First-principles data

| compound | space group | case | method | remark | result |
|---|---|---|---|---|---|
| ZrO$_{2}$:Ge (9.38 cat%) in the monoclinic P21/c phase | - | fully relaxed Zr$_{29}$Ge$_{3}$O$_{64}$ supercell, one special quasi-random structure | DFT (LDA) | not checked against measurements | calculated band gap E$_{g}$ (counting any defect levels) 3.50 eV |
| gas-phase dissociative ionization e⁻ + GeF4(OMe2) → GeF3(OMe2) + F⁺ + 2 e⁻ | - | - | PBE0-D3(BJ)//ωB97X-D3(BJ) | not checked against measurements | E$_{th}$ (thermochemical, 0 K) 22.46 eV |
| Ni(PF$_{3}$)$_{4}$(g) + SiH$_{4}$(g) → NiSi(s) + 4 PF$_{3}$(g) + 2 H$_{2}$(g) | - | - | rev-vdW-DF2 | this method missed its lab check, putting depositions too far uphill | electronic energy of reaction 0.70 eV; Gibbs free energy of reaction at 200 °C and 1 bar partial pressure of each gas -2.32 eV; Gibbs free energy of reaction at 300 °C and 1 bar partial pressure of each gas -2.88 eV; Gibbs free energy of reaction at 400 °C and 1 bar partial pressure of each gas -3.44 eV |
| AlP | F-43m | B_Al at the (111) intrinsic stacking fault, in the q = 0 charge state | r2SCAN (VASP) | - | Bader charge on B at the site closest to the fault plane 0.5 e; distance from B on the site closest to the fault plane to its nearest P neighbor 2.076 Å; B off-site displacement (site nearest the fault plane) 0.00 Å; Bader charge of B far from the fault 0.5 e; shortest B–P bond length far from the fault 2.074 Å; distance of the B atom from its ideal site in the bulk-like region far from the fault 0.00 Å |
| dissociation of adsorbed SiFI₂ into adsorbed SiI₂ and F on the Co/Si-terminated CoSi(100) surface | - | - | optB88-vdW//rev-vdW-DF2 | the same calculation in rev-vdW-DF2 missed its lab check | E$_{TS}$ − E$_{IS}$, with the adsorbed reactant as initial state 1.70 eV |
| interstitial H near the interface of SiO2 on the polar faces of GaN | - | 3.9 Å into the amorphous SiO2 from interface 2, the N face, (000-1), of GaN against SiO2, bonded to 1 O at charge +1, bonded to 1 Ga at charge -1 | DFT-HSE06 | one site in one model | M$_{tot}$ (spin) for charge state +1 0.00 Bohr magnetons; nearest-neighbour distance of the H atom (H–O), q = +1 0.970 Å; IAO-based partial atomic charge on H at total charge +1 0.44 e |
| slab model of the antipolar orthorhombic Pbca Hf$_{0.5}$Zr$_{0.5}$O$_{2}$ (010) surface (free-standing, 6 cation layers) | - | indices defined for lattice constants 10.0, 5.2, 5.1 Å, hafnium and zirconium occupying alternate planes, double-sided adsorption with 2 H$_{2}$O per side in a 51 Å² cell | one-shot HSE06 on r2SCAN+rVV10 orbitals and geometries | the same calculation in r2SCAN+rVV10 missed its lab check | E$_{surf}$ (mean of both faces, relative to the crystal and free H2O at 0 K) 0.40 J/m^2; E$_{ads}$ per H$_{2}$O on the clean slab (negative if exothermic) -2.003 eV |
| glassy InGaZnO$_{4}$ | - | O atom (bonded to 1 In and 2 Ga; 2.89 Å from the defect) at an O vacancy (charge 0; the missing O was bonded to 1 Ga and 3 Zn; nearest metals Zn at 1.7 Å, Zn at 1.8 Å, Ga at 1.8 Å, Zn at 2.6 Å and In at 3.4 Å) | DFT-r2SCAN | such values missed their lab check; a learned potential made the glass | nuclear quadrupole coupling constant C_Q of ¹⁷O 5.74 MHz; η (EFG) 0.62 |
| gas-phase dissociative ionization e⁻ + Ta(NtBu)(NEt2)2 → Ta(NtBu)(NEt2)⁺ (rearranged) + NEt2 + 2 e⁻ | - | - | ωB97M-V//ωB97X-D3(BJ) | not checked against measurements | E$_{th}$ (thermochemical, 0 K) 9.79 eV |
| SiBr$_{2}$Cl$_{2}$* dissociation to SiBr$_{2}$Cl* + Cl* over Si-terminated TiSi(210) (lattice constants b < c < a) | - | - | RPBE//rev-vdW-DF2 | not checked against measurements | Δ$_{r}$E for separately adsorbed species -1.40 eV |
| short-circuited Ir(111)/wurtzite AlN(0001)/Ir(111) capacitor | - | 8 cation layers, fcc iridium pseudomorphic to the film, single ferroelectric domain, abrupt junctions | r2SCAN+rVV10 | this method missed its lab check; includes any change in the interface's bonding | change in electron barrier height on polarisation reversal (pointing away from the electrode minus towards it) -0.20 eV; change in electron Schottky barrier height on polarization reversal, scaled to a thick film (P away from minus toward the electrode) -0.20 eV; effective screening length -0.006 Å |
| methylated a-SiO$_{2}$ (SiOCH model) with 2.8 Si-CH$_{3}$ and 1.4 OH per nm² | - | H2 adsorbed on a full inhibitor layer of butyl(dimethylamino)dimethylsilane (bound by SiMe2(nBu)(NMe2) + H* → SiC6H15* + C2H7N; 0.7 per nm²), supercell area of 1.45 nm² | optB88-vdW//r2SCAN+rVV10 | r2SCAN+rVV10 missed its lab check on layers' densities and losses; one patch of a glass that a learned potential made; the slab may have a lower form | adsorption energy for molecular (undissociated) adsorption, negative if favourable -0.06 eV |
| Mo(110) (clean surface) | - | inhibitor layer of methanethiol (bound by MeSH → CH3S* + ½ H2), supercell area of 1.54 nm² | RPBE//r2SCAN+rVV10 | r2SCAN+rVV10 missed its lab check on layers' densities and losses; its electronic state is in doubt | incremental reaction energy per molecule from 0 to 0.7 molecules per nm² -1.87 eV; incremental reaction energy per molecule from 0.7 to 1.3 molecules per nm² -1.81 eV; incremental reaction energy per molecule from 1.3 to 2.6 molecules per nm² -1.79 eV; incremental reaction energy per molecule from 2.6 to 3.3 molecules per nm² -1.79 eV; incremental reaction energy per molecule from 3.3 to 4.6 molecules per nm² -1.47 eV; incremental reaction energy per molecule from 4.6 to 5.2 molecules per nm² -0.97 eV |
| c-Si | - | vanadium in an interstitial position, charge +2, spin 3/2, about Td symmetry, nucleus: V with 10 Si at 2.47 to 2.76 Å, part of the defect and with the most spin | DFT-HSE06 | - | ∫(ρ↑ − ρ↓) dV over the atom's Voronoi cell 2.402 electrons; spin-up minus spin-down s occupation in the atom's PAW sphere 0.020 electrons; net p-electron spin within the atom's projector augmented-wave sphere 0.023 electrons; integrated d spin density inside the atomic PAW sphere 2.186 electrons |
| second TS of Si-N bond scission by HF in aqueous solution (Si(NH$_{2}$)$_{2}$F-NHSiH$_{3}$ cluster model of silicon nitride) | - | 6 further explicit waters, etchant at 1 mol/L, associative path; at this point: Si-O forms | B3LYP-D4/C-PCM | - | Si(central)–N(leaving) bond length 1.749 Å; imaginary-mode frequency ν$_{i}$ (magnitude) 114 1/cm; length of the forming Si–O bond 2.501 Å; angle θ between the incipient bond and the bond to the leaving group (LG) 169 degrees |
| gaseous LuCl | - | name: lutetium monochloride | B2GP-PLYP-D3(BJ)//ωB97X-D3(BJ) | not checked against measurements; includes a large, rough spin-orbit shift; more diffuse functions might bind the anion more | AEA 0.23 eV; VDE (anion) 0.23 eV |
| gaseous SiI3OC(CH3)(CHC(CH3)(O)) | - | - | PBE0-D3(BJ) | - | r$_{min}$(C–H) 1.080 Å; longest C–H bond distance 1.09 Å; nearest-neighbour C–C distance 1.370 Å; upper end of the C-C bond length range 1.48 Å; r$_{min}$(C–O) 1.270 Å; longest C–O bond distance 1.30 Å |
| loss of neutral OH on electron ionization of gas-phase Pb(OH) to leave Pb⁺ and 2 free electrons | - | - | PBE0-D3(BJ)//ωB97X-D3(BJ) | not checked against measurements | E$_{th}$ (thermochemical, 0 K) 9.79 eV |
| amorphous InZnO_x (In/Zn = 1/2) | - | O atom (bonded to 3 In and 1 Zn; 3.25 Å from the defect) at an O vacancy (charge 0; the missing O was bonded to 3 In and 1 Zn; nearest metals In at 1.2 Å, Zn at 2.1 Å, In at 2.3 Å, In at 3.1 Å and In at 3.2 Å) | DFT-r2SCAN | not checked against measurements; a learned potential made the glass; the structure isn't a minimum in HSE06; with the core hole its sign may differ | initial-state O 1s core-level shift (CLS) from the mean O binding energy in the defect-free film 0.34 eV; O 1s binding energy shift in the initial-state approximation, relative to the same atom without the defect 0.17 eV |
| asymmetric 27.8° grain boundary (2 -8 7)/(-10 4 1) (Σ13) in CsCl-type RhAl | - | - | DFT-r2SCAN | not checked against measurements; a lower structure may exist | GB energy 1.79 J/m^2 |
| amorphous mixed oxide of indium, gallium and zinc in the atomic proportions 1:3:2 | - | Ga atom (bonded to 4 O; 3.66 Å from the defect) at an O vacancy (charge +2; the missing O was bonded to 1 In, 1 Ga and 2 Zn; nearest metals In at 2.4 Å, Zn at 2.5 Å, Zn at 2.8 Å, Ga at 3.0 Å and Ga at 3.3 Å) | DFT-r2SCAN | such values missed their lab check; a learned potential made the glass | nuclear quadrupole coupling constant C_Q of ⁷¹Ga 18.7 MHz; η (EFG) 0.87 |
| β-Si3N4 | P63/m | vacancy of Si, in its lowest form at each charge | DD-r2SCAN | the supercell may bias an open shell's anisotropy; not checked against measurements | formation energy shift per percent of tensile biaxial (001) strain, q = -1, at E$_{F}$ = E$_{V}$ 84 meV/%; strain derivative of the defect formation energy for uniaxial stress along [100] (tensile strain positive), charge state -1, E$_{F}$ at the VBM, minimum over defect orientations -57 meV/%; max. dE_f/dε over orientations (uniaxial stress ∥ [100], tensile ε > 0, q = -1, E$_{F}$ = E$_{VBM}$) 110 meV/% |
| F_O in amorphous In-Ga-Zn-O (In:Ga:Zn = 5:1:6) | - | on a threefold O site with Zn (1.90, 1.93 Å) and In (2.09 Å) neighbors in the defect-free host, Fermi energy at the conduction band edge, with respect to ½F$_{2}$ and ½O$_{2}$ | HSE06 (relaxed in HSE06) | a learned potential made the glass; not checked against measurements; one site in one model; includes a lasting rearrangement of the glass | energy required to form the defect in charge state +1 -1.45 eV |
| the gas-phase dissociative ionization e⁻ + Hf(NH2)(NMe2) → Hf(NMe2)⁺ + NH2 + 2 e⁻ | - | - | ωB97M-V//ωB97X-D3(BJ) | not checked against measurements | E$_{th}$ (thermochemical, 0 K) 10.31 eV |